Simulation summary

r2SCAN with HSE06 band edges gives Ge on P's site in PtSi3P2 [P1] (site 1a at 0.44 0.68 0.33, in the growth that favours it most) a defect formation energy with EF halfway between the VBM and CBM of 0.51 eV. r2SCAN with HSE06 band edges predicts that a vacant palladium site in MgPd2PtO6 [Cmmm, no. 65] (Δμ from equilibrium with the host's decomposition products) (remark: further charges may be stable) has a defect formation energy with EF halfway between the VBM and CBM of 4.18 eV.